First-principles data

Task: estimate the DD-PBE0 on r2SCAN geometries result for an extra Sn atom in silicon-rich hydrogenated amorphous silicon nitride (SiN:H) with 13% H (mean over cells' lowest sites) (remark: not checked against measurements; the glass is a bond-switching model; a charge between them is left out, as it didn't stay on the guest).
Answer: transition level above valence band (+4/+2) 0.06 eV

Task: estimate the rev-vdW-DF2 result for CH$_{2}$CHC* → CHCHC* + H* on the Si-terminated Mo$_{5}$Si$_{3}$(110) surface.
Answer: C-H distance in the transition state (breaking bond) 1.83 Å, magnitude of the transition state's imaginary frequency (rigid slab) 875 cm-1, net Bader charge on the adsorbate in the transition state -2.08 e and zero-point correction to the forward barrier -0.17 eV

Q: What does HSE06 ΔSCF on r2SCAN+rVV10 geometries give for an N atom (in C12H29N3Ta; bonded to 2 C and Ta, and to Hf of the surface) of the adsorbed product of the step O-H* + Ta(NtBu)(NEt2)3 → O-Ta(NtBu)(NEt2)2* + HNEt2 on surface-hydroxylated m-HfO$_{2}$($\bar{1}$11) (2.3 OH_t and 2.3 OH_br per nm²) (coverage 0.76 per nm²) (remark: its lab check passed, but had no case like this; the product may have lower forms)?
A: The core-level N 1s binding energy (from the vacuum level of the adsorbate-free surface, calibrated to one measured line) is 403.07 eV.

Task: estimate the DD-r2SCAN result for hydrogen in an interstitial position (H$_\text{i}$) in wurtzite BeO (space group P6$_{3}$mc) (net spin 0 μB at charge +1 and 1 μB at charge 0, in a metastable form at charge +1) (remark: one charge is never the lowest (negative U); such values missed their lab check).
Answer: vertical emission energy if radiative (electron capture at charge +1) 0.45 eV, vertical photoionization energy (electron release from charge 0) 9.12 eV, vertical emission energy if radiative (hole capture at charge 0) 2.59 eV and vertical photoionization energy (hole release from charge +1) 11.26 eV

Q: What does rev-vdW-DF2 give for hexafluorobutadiene adsorbed on bare Pd(111) (coverage 0.95 per nm², intact) (remark: the same calculation in r2SCAN+rVV10 missed its lab check)?
A: The adsorption energy (negative if bound) is -2.16 eV.

Q: What does DD-PBE0 on HSE06 geometries give for the calcium–vacancy complex (Ca$_\text{Al}$–V$_\text{Al}$) in α-Al$_{2}$O$_{3}$ (space group R$\bar{3}$c) (charge -3, spin 1/2, about C1 symmetry, nucleus: Al with 6 O at 1.83 to 1.97 Å, part of the defect, 3.7 Å from the atom with the most spin) (remark: the isotropic part lacks core polarization)?
A: The isotropic ²⁷Al hyperfine coupling a is -0.06 MHz and the axial ²⁷Al hyperfine coupling b (A∥ = a + 2b) is 0.34 MHz.

Task: estimate the HSE06-D3(BJ)//r2SCAN+rVV10 result for the etch step (*Si)2(*SiI)SiI + H2O(g) + H2O(g) → (*Si)2(*SiI)Si(OH) + HI(g) + H2O(g) (H2O replacing I, with a second H2O as the proton's relay) on Si(100)-(2×1):I with one I per dimer atom (1.18 nm² cell) (remark: not checked against measurements; includes the strain of a crowded layer).
Answer: co-adsorption energy of both molecules before reaction (negative if bound) -0.58 eV and reaction energy (from the separated reactants to the separated products) 0.24 eV

Q: What does harmonic transition-state theory on r2SCAN+rVV10//rev-vdW-DF2 give for the reaction CH3CH2I* → C2H5* + I* on Mo(110) precovered with 2.7 CH2CHCH2 per nm² (1.12 nm² cell) (remark: the same calculation in rev-vdW-DF2 missed its lab check on clean surfaces' barriers)?
A: The log10 of the forward rate constant in s⁻¹ (200 °C) is 11.5, the log10 of the forward rate constant in s⁻¹ (300 °C) is 11.7, the log10 of the forward rate constant in s⁻¹ (400 °C) is 11.9 and the log10 of the backward rate constant in s⁻¹ (300 °C, per site at unit coverages) is -7.3.

Q: What does binary-encounter-Bethe (BEB) theory on G0W0 levels//ωB97X-D3(BJ) give for gaseous SnMe3(CF3) (name: trimethyl(trifluoromethyl)tin) (remark: not checked against measurements)?
A: The electron energy at the peak of the ionization cross section is 82 eV.

Q: What does RPBE on rescaled r2SCAN geometries give for the Cl-N pair (Cl off-centre on a vacant Ru site and interstitial N) in hexagonal Ru (space group P6$_{3}$/mmc) (96-site supercell) (remark: not checked against measurements; may include binding to the vacancy beside Cl; the interaction reaches far, so further shells and periodic images may matter; only an order of magnitude, with no vibrational entropy)?
A: The log10 of the equilibrium pairing constant (the pairs' concentration over the product of the lone atoms', all per host atom, in dilute solution at 100 °C) is 13.6 and the log10 of the equilibrium pairing constant (the pairs' concentration over the product of the lone atoms', all per host atom, in dilute solution at 400 °C) is 7.8.

Q: What does r2SCAN with semicore states give for an In atom (bonded to 6 O at 2.02 to 2.62 Å) in In-Zn-O in the amorphous phase (In:Zn at. ratio 5:1) (defect-free, quenched sample 3) (remark: such values missed their lab check, which had only other elements; a learned potential made the glass)?
A: The quadrupole coupling C_Q of ¹¹⁵In is -355 MHz.

Task: estimate the DFT (r2SCAN) result for an O atom (bonded to 3 In and 1 Ga; 3.75 Å from the defect) at an O vacancy holding one H (charge +1; as H on metal; the missing O was bonded to 4 In; nearest metals In at 2.1 Å, In at 2.1 Å, In at 2.4 Å, In at 2.5 Å and Ga at 3.4 Å) in In-Ga-O in the amorphous phase (In:Ga at. ratio 2:1) (remark: not checked against measurements; a learned potential made the glass; without the cell's charged background, about 0.2 eV higher per unit of positive charge; with the core hole its sign may differ).
Answer: initial-state O 1s binding-energy shift (relative to its element's mean in the defect-free film) 0.46 eV and initial-state O 1s binding-energy shift (relative to the same atom without the defect) -0.01 eV

Task: estimate the hybrid DFT (HSE06) result for oxygen vacancy with 2 incorporated hydrogen atoms near the interface of amorphous SiO$_{2}$ on amorphous InGaZnO$_{4}$ (6.3 Å into the amorphous InGaZnO4 from interface 2) (remark: one site in one model; an unsure charge correction; a lower structure may be missing; the passivant doesn't stay bonded at the defect; includes a wider rearrangement of the stack; its depth differs with its charge; not checked against measurements).
Answer: passivation reaction energy (negative if exothermic) exchanging atoms with H2 molecules (Fermi level at mid-gap of amorphous InGaZnO4) -3.65 eV

Q: What does rev-vdW-DF2//r2SCAN+rVV10 give for the etch reaction PdCl2(s) + C2H6(g) → PdCl(C2H5)(g) + HCl(g) of bulk PdCl2 (space group Pnnm) (remark: only r2SCAN+rVV10 has a lab check's verdict)?
A: The overall reaction energy per atom removed is 2.58 eV.

Q: What does ωB97M-V/SMD//B3LYP-D4 give for the aqueous reaction S(O)2(OH)(OOH) + GeH(OH)(GeH3)2 → H2SO4 + GeH(OH)(GeH3)(OGeH3) (undissociated molecules at 1 mol/L in pure water, no explicit solvent) (remark: checked against only a few measurements)?
A: The Gibbs energy of reaction at 25 °C is -389.9 kJ/mol and the electronic energy of reaction is -394.9 kJ/mol.

Task: estimate the HSE06 on r2SCAN geometries result for an O atom (of a hydroxyl; neighbours Zn at 1.94 Å (which has 5 O), In at 2.19 Å (4 O), Ga at 2.32 Å (5 O); H at 0.988 Å; 0.99 Å from the defect) at interstitial H (charge -1; as a hydroxyl; nearest metals Zn at 2.4 Å, Zn at 2.4 Å, Ga at 2.6 Å, In at 2.7 Å and Ga at 3.0 Å) in amorphous multicomponent oxide with In, Ga and Zn cations in a mole ratio of 1:3:6 (remark: such values missed their lab check; a learned potential made the glass; metals trap two of the electrons, and in HSE06 such forms are almost never as stable as charge +1; includes a lasting rearrangement of the glass).
Answer: quadrupole coupling C_Q of ¹⁷O -5.03 MHz and field-gradient asymmetry η 0.18